Simulation summary

| Crystal | Case | Theory | Remark | Change in adsorption energy relative to the clean surface (positive = weaker binding) [eV] |
|---|---|---|---|---|
| CH2OH adsorbed on Ru(0001) precovered with 1.9 chd per nm² | 1.59 nm² cell, chd: 1,3-cyclohexadiene | rev-vdW-DF2 | this method missed its lab check on clean surfaces; the clean surface's cell may differ in width | 0.17 |